First-principles data

| crystal | symmetry | method | VB1–VB2 splitting [eV] |
|---|---|---|---|
| sodium bismuth palladium fluoride (NaBiPd₂F₈) | I422 | r²SCAN | 0.00 |
| Ge₇Si₉ | Pm | r²SCAN | 0.01 |
| Al₂TeSe₂ | I4₁md | r²SCAN+rVV10 | 0.00 |
| Hf₂MoO₁₂P₂ | Pbcn | r²SCAN | 0.00 |
| NbZrO₄F | P222₁ | r²SCAN | 0.00 |
| C₁₅H₂₀Cl₂N₂Ru | P1̄ | r²SCAN+rVV10 | 0.00 |
| CdSn₂F₆·6H₂O | P1̄ | r²SCAN+rVV10 | 0.30 |
| C₁₉H₁₄FN₃O₃ | P1̄ | r²SCAN+rVV10 | 0.01 |
| Pb(OH)2 | Cm | r²SCAN | 0.48 |
| strontium sulfide (SrS) | Pm3̄m | r²SCAN | 2.17 |
| ErLi₂SbS₄ | P2/m | r²SCAN | 1.55 |
| rubidium copper magnesium telluride (RbCuMgTe₂) | Cmme | r²SCAN+rVV10 | 0.03 |
| CsRbN₂O₆ | C2/c | r²SCAN | 0.00 |
| CsICl₂ | R3̄m | r²SCAN+rVV10 | 0.21 |
| NbAg₃Br₂Cl₆ | C2/m | r²SCAN+rVV10 | 0.01 |
| LaHTe | P6̄m2 | r²SCAN | 0.06 |